DFT results

Task: estimate the HSE06 on r2SCAN geometries result for an O atom (bonded to 2 In and 1 Ga; 3.11 Å from the defect) at an O vacancy holding one H (charge +1; as H on metal; the missing O was bonded to 3 In and 1 Ga; nearest metals Ga at 1.8 Å, In at 2.2 Å, In at 2.5 Å, In at 2.8 Å and In at 3.6 Å) in a-InGaZnO (In:Ga:Zn = 10:1:1) (remark: such values missed their lab check; a learned potential made the glass; the structure isn't a minimum in HSE06).
Answer: NQCC C_Q for ¹⁷O 5.09 MHz

Task: estimate the r2SCAN+rVV10 result for a 3-atom Fe cluster on bare tetragonal W2N(001), of the β-Mo2N type (lowest form found, including any reaction with the surface) (remark: this method missed its lab check; it reacts with the surface, and a lower structure may well be missing; the slab's magnetism may be an artefact; its magnetic state differs between methods; the surface is metastable, as it has a lower form).
Answer: binding energy per atom relative to isolated adatoms (positive = bound) 0.04 eV, formation energy per metal atom (reference: bulk metal) -0.08 eV and E_bind per atom, free-atom reference (positive = stable) 4.97 eV

Q: What does DD-PBE0 on HSE06 geometries give for Si on Hf's site next to interstitial N in monoclinic HfO2 in P21/c (charge +2, spin 1/2, about C1 symmetry, nucleus: O with 3 Hf at 2.05 to 2.13 Å, 2.51 Å from the atom with the most spin) (remark: the sign means little, as η is near 1)?
A: The electric quadrupole interaction constant eQV_zz/h of O-17 is 0.48 MHz.

Task: estimate the GGA-PBEsol result for P diffusion along the [1-210] symmetric tilt boundary with a (20-21) boundary plane in hcp Ru (remark: the same calculation in r2SCAN missed its lab check).
Answer: relative stability of substitutional P (energy above the lowest-energy P state there) 0.00 eV, ΔE(P_Ru–V_Ru) vs. the lowest-energy P configuration there 1.49 eV and energy of the P interstitial/interstitialcy relative to the lowest-energy P configuration there 1.49 eV